Computed values

rVV10 predicts that a 2D sheet of ordered In0.75Ga0.25Te0.5Se0.5 in Pm (number of layers: 1) has an energy of cleavage of 0.3 J/m2.
mTASK predicts that a 2D sheet of ordered Hf0.75Zr0.25S2 has a VBM depth below vacuum of 6.9 eV.
DFT-HSE06 gives Co substituting for Pd in Pd2AgZn in Fm-3m (1 in 16) (remark: doubtful: the run may have ended in a false, metastable or unconverged electronic or spin state) a substitution energy of 1.7 eV.
DFT-HSE06 gives Ni8B3C in P422 a mean density of states in a window of roughly ±0.4 eV centred on EF of 0.361 states/eV per atom.
DFT-PBEsol predicts that a thin (001)-oriented layer of TiTaSn (thickness t ≈ 7 Å) has a work function φ of 4.2 eV.
PET-OMAD-S+D3(BJ) (machine-learned potential) predicts that a 2D sheet of In2Ga4Te5Se in Cm (number of layers: 1) has an energy of cleavage of 0.5 J/m2.
DFT-r2SCAN predicts that neutral Se on the Nb site in Na3NbS2Se2 in Fmm2 (32-atom simulation cell) has a theoretical max. energy gap near EF of 1.119 eV and a theoretical energy of the lowest unoccupied state relative to the highest occupied state of 0.551 eV.
DFT-r2SCAN predicts that Ca substituting for Sc in Sc2C in P-3m1 (1 in 18) has a substitution energy of 1.3 eV.
DFT-r2SCAN gives Si substituting for In (site 3 of 5) in In5Ga2P3Sb4 in Cm (1 in 15) (remark: doubtful) a substitution energy of 1.0 eV.
r²SCAN+D3(BJ)-ATM predicts that a substitutional Ga impurity at the Zn site (site 2 of 3) in zinc silicate-V in Imma (1/8 substitution) has a substitution energy of 1.8 eV.
DFT-r2SCAN predicts that a substitutional Zr impurity at the Mn site in MnAl (manganese aluminum) in Pm-3m (1/16 substitution) has a substitution energy of 0.6 eV.
DFT (LDA) predicts that ZrW2CrMo2N6 in P312 has a mean density of states in a window of roughly ±0.4 eV centred on EF of 0.491 states/eV per atom.
DFT-r2SCAN gives a substitutional Sb impurity at the Bi site in Sr2Bi2O5 in P21/c (1/8 substitution) an a of 7.158 Å, a lattice parameter b of 7.043 Å, a unit cell dimension c of 6.277 Å, an average distance from the dopant site to its 4 nearest neighbors of 2.155 Å and a volume change per atom of -0.463 %.
DFT-HSE06 gives the (100) surface plane of Sr2ScO3Cl in P4/nmm (film 4.1 angstroms in thickness) a theoretical smallest direct gap of 4.741 eV.
DFT-HSE06 gives C substituting for N in Mo3Pd2N in P4132 (1 in 4) a mean density of states in a window of roughly ±0.4 eV centred on EF of 0.437 states/eV per atom.
DFT-HSE06 gives MgAg2SiSSe3 in Cm an average volume per atom of 24 A^3/atom.
r²SCAN+SOC predicts that the (010) surface of Zr2Ti3N5 in Immm (6.6 Å film) (remark: doubtful: it includes the strain energy of another functional's geometry) has a surface energy σ of 1.5 J/m2.
MACE-MPA-0 (machine-learned potential) predicts that Cr2NbMoN4 in P3m1 has an average volume per atom of 10 A^3/atom.
DFT-HSE06 gives the (11-20) surface plane of RbMgCrBr6 in P312 (film 13.3 angstroms in thickness) a highest spin moment of any atom of 3.035 μ_B.
DFT-HSE06 predicts that Ni3Pt3Al2 in Fmmm (remark: doubtful: the cell isn't fully relaxed) has a mean density of states in a window of roughly ±0.4 eV centred on EF of 0.237 states/eV per atom, a spin polarization near the Fermi level of -32.93 %, a highest spin moment of any atom of 0.871 μ_B and a Ni3Al–Pt3Al mixing energy (Pm-3m endmembers as reference) of -135.0 meV/atom.
DFT-HSE06 predicts that a substitutional In impurity at the Al site (site 3 of 3) in Sc2GaAl3N6 in P4mm (1/12 substitution) has a theoretical max. energy gap near EF of 1.929 eV and a theoretical energy of the lowest unoccupied state relative to the highest occupied state of 1.929 eV.
r²SCAN+SOC gives ordered ScIn0.8Ga0.2 in P4/mmm a mean density of states in a window of roughly ±0.2 eV centred on EF of 0.766 states/eV per atom.
DFT-r2SCAN predicts that a neutral I vacancy in a sheet of BaPbI (24-atom cell) (remark: doubtful) has a work function φ of 3.7 eV.
DFT-PBEsol predicts that a 2D sheet of Li2TeI6 has an a of 7.202 Å and a thickness t measured between outermost atomic centres of 3.385 Å.